[MACE-MPA-0 (machine-learned potential)] Cr₂MoN₄W in P-3m1, P3m1 ordered phase, 18% dissimilar pairs: relative energy taking the P3m1 atomic ordering with 9% unlike-species pairs as zero = 10.68 meV/atom